First-principles data

CuNi4 (I4/m) / DFT (r2SCAN) / Js 0.57 T / spin polarization P at the Fermi energy -68 %
CrNi4Pt7 (P-1) / DFT (r2SCAN) / Js 0.14 T / spin polarization P at the Fermi energy -56 %
Fe7Ge6Sc4 (Im-3m) / DFT (r2SCAN) / Js 0.39 T / spin polarization P at the Fermi energy -2 %
Cs2CuBr2Cl2 (Cmce) / r²SCAN+U+rVV10 / Js 0.051 T